First-principles data

Crystal & Space group & Case & Functional & Total spin magnetic moment of the cell [μB] & Largest atomic spin magnetic moment [μB] \\
\hline
Li$_3$CuCl$_4$ & R3m, no. 160 & point defect Te$_{\mathrm{Cl}}$ (site 4 of 4), 1 in 16 & r2SCAN+rVV10 & 1 & 0.224 \\